We ran r²SCAN on Zn substituting for Sn in Cu5Sn (F-43m, #216) (sublattice concentration 1/4) and found that its electronic DOS in a window of about ±0.4 eV centered on the Fermi energy is 0.369 states/eV per atom. When the (10-10) surface of TaWGe (P-62m) (18.3 Å film) is calculated with r²SCAN, the work function φ is 4.6 eV. We ran r2SCAN+rVV10 on LiNi2IO6 (R3, #146) and found that its maximum spin magnetic moment on a single atom is 1.633 Bohr magnetons. When Mg14MnBi (P-6m2, #187) is calculated with PBEsol+DMFT, the largest paramagnetic-state d-shell local moment at long times is 3.450 Bohr magnetons and the maximum instantaneous local moment of a d shell is 3.557 Bohr magnetons. When the Ca5Zn4Ga (101) surface (P4/mmm, #123) (10.6 Å thick film) is calculated with GGA-PBEsol, the electronic DOS in a window of about ±0.2 eV centered on the Fermi energy is 0.575 states/eV per atom. When the HfAuIn (11-20) surface (P-6m2, #187) (9.3 Å thick film) is calculated with BEEF-vdW, the calculated energy band gap is 0.0 eV. We ran HSE on the In2AlBSb4 (010) surface (Cm, #8) (4.3 Å thick film) and found that its E_vac − E_CBM is 3.7 eV. We ran HSE12s on the MnFe2Pt (100) surface (I4/mmm, #139) (3.6 Å thick film) (remark: not the ground state) and found that its magnetic moment is 2.9 μB per atom. When NbV3O10 (P1, #1) is calculated with SevenNet-0+D3(BJ) (machine-learned potential), the isotropic aggregate VS is 3.300 km s⁻¹ and the Debye characteristic temperature from elastic data is 493.8 K. We ran SCAN on L12 TiCo3 (remark: doubtful) and found that its electronic DOS in a window of about ±0.4 eV centered on the Fermi energy is 0.590 states/eV per atom, its degree of spin polarisation around EF is -83.96 % and its maximum spin magnetic moment on a single atom is 1.273 Bohr magnetons. We ran OFR2 on Ce2CuPtIn (Pmc21, #26) (remark: doubtful: it includes the strain energy of another functional's geometry) and found that its formation energy referenced to the P4/mbm phases of Ce2Pt2In and Ce2Cu2In is -21.67 meV/atom. We ran BLYP on BaPdAg2In4 (R-3m, #166) (remark: doubtful: it includes the strain energy of another functional's geometry) and found that its ΔHf is -0.2 eV/atom.